Simulation summary

W7Mo in R-3m, neutral Mo-on-W antisite (site 1 of 3), 32-atom cell
functional: r²SCAN
density of states within about 0.4 eV of the Fermi level: 0.445 states/eV per atom

ScMnCo2C (scandium manganese cobalt carbide) in P2/m, iron-for-cobalt substitution, 1 in every 12 substituted
functional: HSE
density of states within about 0.4 eV of the Fermi level: 0.197 states/eV per atom
spin polarisation near the Fermi level: 32.63 %
net spin moment of the cell: 36.81 μB
largest spin moment on one atom: 3.149 μB

La5Si2O12 in C2/m
functional: HSE
density of states within about 0.4 eV of the Fermi level: 0.331 states/eV per atom

Sc4BiSe2 (scandium bismuth selenide) in P21/m, neutral scandium vacancy (8-fold site), supercell size: 28 atoms
functional: v2-sregTM
density of states within about 0.4 eV of the Fermi level: 0.712 states/eV per atom

BaNb4O6 (barium niobium oxide) in P4/mmm
functional: HSE
density of states within about 0.4 eV of the Fermi level: 0.164 states/eV per atom

HfZr5N5 (hafnium zirconium nitride) in P-1, niobium-for-zirconium substitution (site 3 of 3), 1 in every 15 substituted
functional: r²SCAN
density of states within about 0.4 eV of the Fermi level: 0.371 states/eV per atom

B3N2As in P3m1, germanium-for-arsenic substitution (site 2 of 2), 1 in every 8 substituted
functional: HSE12s
density of states within about 0.4 eV of the Fermi level: 0.064 states/eV per atom

intermetallic La2CoRh3Pt6 in C2/m
functional: HSE
remark: not the ground state
density of states within about 0.4 eV of the Fermi level: 0.435 states/eV per atom
spin polarisation near the Fermi level: 6.00 %
largest spin moment on one atom: 2.489 μB

intermetallic Hf5ZrCu10 in I4mm
functional: GGA-PBEsol
density of states within about 0.4 eV of the Fermi level: 0.578 states/eV per atom
energy of mixing from Zr3Cu5 and Hf3Cu5 in the P4/mmm structure: -1.544 meV/atom

intermetallic Y3Pt2Zn9 in C2/m, neutral platinum antisite on the zinc site (5-fold site), supercell size: 28 atoms
functional: r2SCAN+SOC
density of states within about 0.4 eV of the Fermi level: 0.443 states/eV per atom

Ti2NbIn in Fm-3m, Pb substituting for In, 1 in 8
functional: r²SCAN
density of states within about 0.4 eV of the Fermi level: 0.882 states/eV per atom

Ga3AlN2Sb2 in P1
functional: GGA-PBEsol
density of states within about 0.4 eV of the Fermi level: 0.195 states/eV per atom

intermetallic Nb4Rh in R-3m
functional: vdW-DF-cx
density of states within about 0.4 eV of the Fermi level: 0.939 states/eV per atom

CdHg3S4 (cadmium mercury sulfide) in Pm-3m
functional: WC
density of states within about 0.4 eV of the Fermi level: 0.327 states/eV per atom

orthorhombic CuLa2O4, lead-for-lanthanum substitution, 1 in every 8 substituted
functional: r2SCAN+SOC
remark: doubtful: the average over energy may be far from the value at the Fermi level itself, and can even change the other way
density of states within about 0.4 eV of the Fermi level: 0.150 states/eV per atom

intermetallic NbFe4Pd in F-43m, neutral iron vacancy, supercell size: 24 atoms
functional: HSE
density of states within about 0.4 eV of the Fermi level: 0.533 states/eV per atom
spin polarisation near the Fermi level: -27.06 %
net spin moment of the cell: 37.82 μB
largest spin moment on one atom: 3.122 μB